First-principles data

r²SCAN+D3 predicts that xenon(II) chloride (space group I4/mmm) has a magnetic moment per atom of 0.0 Bohr magnetons per atom.

DFT-r2SCAN gives NbSbO$_{4}$ (space group Pnna) a ρ$_{calc}$ of 5.58 g/cm3, a ΔE vs. competing phases of -30 meV atom⁻¹ and a cohesive energy of 5.69 eV per atom. As measured, NbSbO4 (stibiocolumbite, Pna21) has a density of 5.68 g/cm³.

DFT-PBEsol predicts that ReZn (space group P$\bar{6}$m2) has a ρ$_{calc}$ of 14.67 g/cm3 and a D(E$_{F}$) of 0.62 per eV per atom.

DFT-r2SCAN predicts that KNa(IO$_{3}$)$_{2}$ (space group R3) has a maximum electromechanical coupling coefficient k_t² of 35.9 %, a piezoelectric charge coefficient d$_{33}$ along the direction of its maximum of 50.2 pC/N, a highest longitudinal piezoelectric stress constant of 1.16 C/m2, a largest transverse piezoelectric stress coefficient e$_{31}$,f of a film clamped in plane of 0.56 C/m2, a maximum longitudinal piezoelectric voltage coefficient of 388.2 mV m/N and a largest ratio of the squared effective piezoelectric coefficient e$_{31}$,f to the absolute permittivity of 2.7 GPa.

r²SCAN+rVV10 predicts that ZnBe$_{2}$I$_{4}$Br$_{2}$ (space group P$\bar{4}$n2) has an electron effective mass m* of 0.45 m₀.

DFT-r2SCAN gives SrZn2N2 (space group P-3m1) a ρ$_{calc}$ of 6.10 g/cm3, a ΔE vs. competing phases of -24 meV atom⁻¹ and a cohesive energy of 3.29 eV per atom.

r²SCAN+rVV10 gives RbYI$_{3}$ (space group P6$_{3}$/mmc) a ρ$_{calc}$ of 4.42 g/cm3, a ΔE vs. competing phases of 64 meV atom⁻¹, a cohesive energy of 3.43 eV per atom and a D(E$_{F}$) of 0.35 per eV per atom.

DFT-r2SCAN gives RuPS (space group P2$_{1}$/c) a ρ$_{calc}$ of 6.04 g/cm3, a ΔE vs. competing phases of 92 meV atom⁻¹ and a cohesive energy of 4.90 eV per atom. Measurements on RuPS (P21/c) find a density of 6.04 g/cm³ (arsenopyrite type, 298 K, X-ray density).

r²SCAN+rVV10 gives KSeO$_{2}$Cl (space group P2$_{1}$/m) a mean atomic volume of 21 Å3/atom.

DFT-HSE06 predicts that tantalum orthoborate (space group I4$_{1}$/amd) has an optical dielectric constant of 4.47, a lowest zone-centre optical mode frequency of 169 cm⁻¹ and a highest zone-centre vibrational frequency including the LO shift of 1195 cm⁻¹.

DFT-r2SCAN predicts that LiTi$_{3}$N$_{4}$ (space group Cmmm) has a rigidity modulus of 192.4 GPa and a Young's modulus of 457 GPa.

Boltzmann equation in PET-MAD, on a structure that the potential relaxed and DFT didn't predicts that BiScO$_{4}$ (space group Cmmm) (temperature: 300) has an orientationally averaged κ$_{ph}$ at T = 300 K from the BTE with MLIP force constants of 21.63 W/(m·K), a MLIP-BTE lattice thermal conductivity κ$_{L}$ in the best-conducting direction at 300 K of 30.70 W/(m·K), a smallest eigenvalue of κ$_{lat}$ (ML potential, phonon BTE, T = 300 K) of 14.23 W/(m·K), a max-to-min anisotropy ratio of the phonon thermal conductivity at 300 K from BTE calculations with a machine-learned force field of 2.16, an isotopically pure mean κ$_{L}$ at 300 K (MLIP, BTE) of 21.64 W/(m·K) and a mean relative phonon linewidth at 300 K (BTE, machine-learning potential) of 1.3 %.

r²SCAN, averaged at 300 K gives AuCrGeS4 (space group P2/m) an average hole effective mass of 0.61 m₀.

DFT-r2SCAN predicts that YMgSn (space group I4/mmm) has a planar-surface α$_{s}$ of 51 %, a plasmonic FOM (−Re ε/Im ε) at 633 nm of 0.00, a power reflection coefficient at 633 nm of 44 %, a visible light transmittance of a film 10 nm thick of 28 %, a reflectivity difference ΔR between polarisations at λ = 633 nm of 4 points and an average interband ε$_{2}$ from 800 to 2500 nm of 22.3.

r²SCAN+D4 predicts that aluminum oxide hydroxide (space group R3m) has a ρ$_{calc}$ of 3.20 g/cm3 and a ΔE vs. competing phases of 26 meV atom⁻¹. Experiment gives AlO(OH) (diaspore, Pnma) a density of 3.38 g/cm³ (298 K).

a fit to the RPA's screening (on r²SCAN's bands) predicts that BaSb$_{2}$S$_{4}$ (space group Imm2) has a range-separation parameter μ of 1.19 Å⁻¹.

DFT-HSE06 predicts that CaSnI$_{4}$ (space group Pmm2) has a computed minimum direct energy gap of 2.02 eV.

DFT-r2SCAN predicts that Na$_{3}$Al$_{3}$(BO$_{3}$)$_{4}$ (space group F$\bar{4}$3c) has a magnetic moment per atom of 0.0 Bohr magnetons per atom.

DFT-r2SCAN predicts that In$_{2}$ZrSi$_{3}$O$_{9}$ (space group P6$_{3}$/m) has a magnetic moment per atom of 0.0 Bohr magnetons per atom.

r²SCAN+rVV10, for the best-conducting or the mean polarisation gives Sr$_{7}$Tl$_{6}$I$_{2}$ (space group I4/mmm) (wavelength: 633, thickness: 10) a lowest plasmon energy ħω_p (highest-conductivity or averaged polarization) of 10.57 eV.

r²SCAN+rVV10 gives HgBeCl4 (space group P42/m) a mean atomic volume of 26 Å3/atom.

PBEsol, for the best-conducting or the mean polarisation predicts that Mg$_{4}$Hf$_{3}$TiRh$_{8}$ (space group Pm$\bar{3}$m) (wavelength: 633, thickness: 10) (remark: above a zero of ε1 at 0.36 eV that is too damped to count) has a lowest plasmon energy ħω_p (highest-conductivity or averaged polarization) of 15.60 eV.

DFT-r2SCAN predicts that TlBa$_{2}$TeO$_{6}$ (space group R$\bar{3}$) has a width of the hyperbolic energy window of 0.10 eV, a chroma in the L*a*b* color space of 9, a L* colour parameter of 45, a CIELAB red–green component of -9, a color coordinate b* of -3 and a minimum ħω_p over polarizations of 1.56 eV.

DFT-HSE06 gives Ba$_{2}$HfTiN$_{4}$ (space group P4mm) a computed minimum direct energy gap of 2.01 eV, a ρ$_{calc}$ of 6.87 g/cm3 and a ΔE vs. competing phases of 7 meV atom⁻¹.